DFT results

Crystal, Symmetry, Case, Theory, Result
beta-tin-type indium(III) antimonide, "I4̄m2, No. 119", +0.8% biaxial strain in the (001) plane, PBE+D3(BJ), electronic density of states near the Fermi level (within about 0.2 eV) 0.417 states/eV per atom; avg. Fermi velocity vF 11.85 10⁵ m/s; half-trace of the in-plane stress tensor (compression negative) 1.086 GPa
TiVZn6, P4/mmm, "+1.5% uniaxial strain along [110], other dimensions held", r2SCAN, "electronic density of states near the Fermi level (within about 0.2 eV) 0.608 states/eV per atom; elastic strain energy 2.038 meV atom⁻¹; uniaxial stress (+ tensile, − compressive) 3.076 GPa"
ordered Ge₁.₅Si₀.₅C, "P3m1, No. 156", at 4 GPa, GFN1-xTB (tight binding), electronic density of states near the Fermi level (within about 0.2 eV) 0.511 states/eV per atom
IrFeCTe, "Pmn2₁, No. 31", -, PBE, electronic density of states near the Fermi level (within about 0.2 eV) 0.582 states/eV per atom; maximum atom-resolved spin moment 1.508 μ_B